Computed values

We ran DD-PBE0 on HSE06 geometries on the (Ba_Hf–V_O) defect complex in baddeleyite-type HfO2 (charge +1, spin 1/2, on the O site with 3 Hf at a mean 2.08 Å, about C1 symmetry, nucleus: Hf with 7 O at 2.02 to 2.32 Å, 4.81 Å from the atom with the most spin) (remark: this charge is never the stable one) and found that its net spin on the atom (in its Voronoi cell) is 0.000 electrons.